First-principles data

compound & symmetry & theory & remark & result \\
\hline
CsRb₃Zn₂Sn₂ intermetallic & Pm & HSE12s & - & calculated VBM–CBM gap 0.8 eV \\
Ag₃Ga₂InSeS₅ & P1 & PET-OMat-S (machine-learned potential) & without LO-TO splitting & ω_max(Γ) 341 1/cm \\
Ba₅BiPO₂ & Cm & HSE06 & doubtful & hole effective mass mh* harmonically averaged over directions 1.086 m0 \\
Ti₃Pd₂PtIn₃ intermetallic & P6̄2m & HSE06 & - & D(E) averaged from about 0.2 eV below to about 0.2 eV above EF 0.266 states/eV per atom; electron spin polarization in an energy window around EF 8.62 %; maximum local spin moment 0.726 μB \\
Co₆Ag₂FeNi intermetallic & Amm2 & PET-OMat-S (machine-learned potential) & - & cell volume per atom 13 A^3/atom \\
rubidium osmium oxide (Rb₄OsO₄) & C2/m & MACE-MPA-0+D3(BJ) (machine-learned potential) & - & cell volume per atom 22 A^3/atom \\
Zn₂SnSSe₂ & Imm2 & optB88-vdW & - & cell volume per atom 21 A^3/atom \\
Ba3HfTiMnO9 & P3m1 & mBJ & - & net magnetic moment μ 0.2 Bohr magnetons per atom \\